{"formula": "individual iridium atom adsorbed on the (111) surface of platinum under an equibiaxial compressive strain of 1.5%", "xc": "r2SCAN+rVV10", "closest Pt separation at the energetically most favourable adsorption site [Å]": 2.46, "vertical distance above the outermost atom of the clean surface, at the minimum-energy site [Å]": 1.81, "Bader charge in the most favourable adsorption site [e]": 0.14, "magnitude of the adatom's Hirshfeld magnetic moment (spin only) at the lowest-energy site [μ_B]": 1.38, "hcp-hollow energy minus fcc-hollow energy [eV]": 0.162}